First-principles data

- BaRa₃Pd₂O₆ [C2]: r2SCAN mean distance from Ra to its 7 nearest neighbours 2.841 Å, mean distance from Ba to its 7 nearest neighbours 2.794 Å